Calculated properties

Crystal, System, Theory, Remark, Harmonic vibrational frequency [cm^-1], Harmonic wavenumber after deuteration (H → D) [cm^-1]
α-cristobalite SiO2(101) with 4.9 single silanols per nm², "band of the torsion of OH bonded to Hf (one mode per cell) at the reacting site before the step Hf-O-H* + AlMe3 → Hf-O-AlMe2* + CH4 (earlier: HfCl4 binds at O-H and loses Cl as HCl, then H2O replaces the grafted group's Cl with OH, releasing HCl (three times)), 1.6 nm² cell", r2SCAN+rVV10, "such values missed their lab check in r2SCAN+rVV10; less sure, as it couples to atoms that were held", 429, 327